DFT results

compound  space group  functional  result
C7H6ClN5Zn  Cc, No. 9  HSE  theoretical smallest direct gap 4.56 eV; theoretical Eg^SOC 4.55 eV
AuCu2La5  I4/mcm, No. 140  r²SCAN  theoretical band-gap energy 0.00 eV
Y5Ag4In  P4/mmm  r²SCAN  Y 4d contribution to N(EF) in states per eV per Y atom 0.91; Ag 4d contribution to N(EF) in states per eV per Ag atom 0.063; In 5s contribution to N(EF) in states per eV per In atom 0.021; In 5p contribution to N(EF) in states per eV per In atom 0.38
IrTlF6  R-3, No. 148  r²SCAN  abs(m_spin) on Ir (SOC) 0.77 μB; abs(m_spin) on F (SOC) 0.09 μB; total spin moment (SOC included) 1.77 μB per formula unit
ordered OsAs1.5P0.5  Pm, No. 6  r²SCAN  atomic volume 16.5 Å3/atom
InAgLa2S5  Cmc21, No. 36  r2SCAN shifted to the HSE06 gap  theoretical excess of the optical onset over the energy gap 0.29 eV; direct absorption edge (α = 10 μm⁻¹) 3.37 eV; direct absorption coefficient at 589 nm 0.00 per μm; ideal solar cell efficiency for a 0.5 μm thick absorber with direct absorption only 12.3 %
Rh6LaSiAs3  P-6m2, No. 187  r²SCAN  lanthanum 5d occupation number per atom 2.2; DOS-weighted average of E − EF over occupied La 5d states -3.56 eV; lanthanum 4f occupation number per atom 0.2; DOS-weighted average of E − EF over occupied La 4f states -2.26 eV; rhodium 4d occupation number per atom 8.3; DOS-weighted average of E − EF over occupied Rh 4d states -3.01 eV
vanadium(III) phosphate  P63mc, No. 186  HSE  theoretical smallest direct gap 3.69 eV
Nb6SrO16  Amm2, No. 38  r²SCAN  E(VB) − E(VB−1) 0.09 eV
PtNiLa  P-6m2, No. 187  r²SCAN  lightness (L*) 78; a* -1; CIELAB b* (+ yellow, − blue) 0.00; CIELAB chroma C* 1
VAl2Sr3O9  P-3m1, No. 164  r²SCAN  heat of formation -3.04 eV per atom
Cu2Gd  Imma, No. 74  r²SCAN  electric field gradient Vzz at Gd -2.75 ×10²¹ V/m²; asymmetry parameter η of the Gd EFG tensor 0.46; abs(CQ) for Gd 84.4 MHz; maximum gadolinium nuclear quadrupole resonance (NQR) frequency 43.6 MHz; electric field gradient Vzz at Cu 3.55 ×10²¹ V/m²; asymmetry parameter η of the Cu EFG tensor 0.11
Tl3PaGe2Te6  C2/m  r2SCAN+rVV10  effective mass of holes at 7° to the ab-plane normal 0.50 m0; hole mass along the b-axis 0.78 m0; hole effective mass at 7° from the a axis 0.81 m0
Pb8CdB6O18  R-3, No. 148  r²SCAN  me* (DOS) 6.0 m0; CB effective density of states at 300 K 3.6e+20 cm^-3; energy separation to the next conduction band 0.34 eV; valence-band hole effective mass 5.5 m0; valence-band density-of-states effective mass 7.3 m0; NV (300 K) 4.9e+20 cm^-3
LiScNiPb  F-43m  r²SCAN  shortest Li–Sc distance 2.76 angstrom; shortest Ni–Pb distance 2.76 angstrom; shortest Sc–Ni distance 2.76 angstrom
Rb7O2I3  Cmmm, No. 65  r2SCAN+rVV10 shifted to the HSE06 gap  theoretical excess of the optical onset over the energy gap 0.34 eV; direct absorption edge (α = 10 μm⁻¹) 4.63 eV; direct absorption coefficient at 589 nm 0.52 per μm; ideal solar cell efficiency for a 0.5 μm thick absorber with direct absorption only 14.6 %